According to r2SCAN meta-GGA, NaGe3P3 in Pmc2_1 (at T = 600 K) has a 50% quantile of the κL-weighted phonon frequency distribution of 59 cm-1 and a 90% quantile of the κL-weighted phonon frequency distribution of 133 cm-1.
At the r2SCAN meta-GGA level, NbMg2N3 in C2/c (at T = 600 K) shows a 50% quantile of the κL-weighted phonon frequency distribution of 83 cm-1 and a 90% quantile of the κL-weighted phonon frequency distribution of 252 cm-1.
At the r2SCAN meta-GGA level, PdSe2 in Pa-3 (at 300 K) shows a 50% quantile of the κL-weighted phonon frequency distribution of 58 cm-1 and a 90% quantile of the κL-weighted phonon frequency distribution of 114 cm-1.
According to r2SCAN meta-GGA, SrSbO2F in P21/m (at 300 K) has a 50% quantile of the κL-weighted phonon frequency distribution of 47 cm-1 and a 90% quantile of the κL-weighted phonon frequency distribution of 296 cm-1.
According to r2SCAN meta-GGA, ZnKB3O6 in P-1 (at T = 300 K) has a 50% quantile of the κL-weighted phonon frequency distribution of 49 cm-1 and a 90% quantile of the κL-weighted phonon frequency distribution of 139 cm-1.
According to r2SCAN meta-GGA, CaCl2-type PtO2 (at T = 600 K) has a 50% quantile of the κL-weighted phonon frequency distribution of 133 cm-1 and a 90% quantile of the κL-weighted phonon frequency distribution of 213 cm-1.
According to r2SCAN meta-GGA, OsScCa2O6 in P2_1/c (at T = 300 K) has a 50% quantile of the κL-weighted phonon frequency distribution of 79 cm-1 and a 90% quantile of the κL-weighted phonon frequency distribution of 164 cm-1.
At the r²SCAN+rVV10 level, Sr5Te4Se in I4/mmm (at T = 600 K) shows a 50% quantile of the κL-weighted phonon frequency distribution of 52 cm-1 and a 90% quantile of the κL-weighted phonon frequency distribution of 93 cm-1.
At the r2SCAN meta-GGA level, Lu2BaO4 in Fd-3m (at T = 600 K) shows a 50% quantile of the κL-weighted phonon frequency distribution of 42 cm-1 and a 90% quantile of the κL-weighted phonon frequency distribution of 119 cm-1.
At the r2SCAN meta-GGA level, LaCuO2 in P63/mmc (at 600 K) shows a 50% quantile of the κL-weighted phonon frequency distribution of 43 cm-1 and a 90% quantile of the κL-weighted phonon frequency distribution of 120 cm-1.
According to r2SCAN meta-GGA, MoErO4Cl in C2/m (at T = 300 K) has a 50% quantile of the κL-weighted phonon frequency distribution of 48 cm-1 and a 90% quantile of the κL-weighted phonon frequency distribution of 218 cm-1.
According to r2SCAN meta-GGA, LaAl3B4O12 in R32 (at T = 300 K) has a 50% quantile of the κL-weighted phonon frequency distribution of 101 cm-1 and a 90% quantile of the κL-weighted phonon frequency distribution of 260 cm-1.
At the r2SCAN meta-GGA level, α-NaFeO2-type SrHfN2 in R-3m (at 300 K) shows a 50% quantile of the κL-weighted phonon frequency distribution of 108 cm-1 and a 90% quantile of the κL-weighted phonon frequency distribution of 209 cm-1.
According to r²SCAN+U+rVV10, Cs3Mo2Br9 in P63/mmc (at 300 K) has a 50% quantile of the κL-weighted phonon frequency distribution of 23 cm-1 and a 90% quantile of the κL-weighted phonon frequency distribution of 59 cm-1.
According to r2SCAN meta-GGA, c-BN (at T = 300 K) has a 50% quantile of the κL-weighted phonon frequency distribution of 355 cm-1 and a 90% quantile of the κL-weighted phonon frequency distribution of 680 cm-1.
At the r²SCAN+rVV10 level, TiGeTe6 in C2/m (at T = 600 K) shows a 50% quantile of the κL-weighted phonon frequency distribution of 32 cm-1 and a 90% quantile of the κL-weighted phonon frequency distribution of 87 cm-1.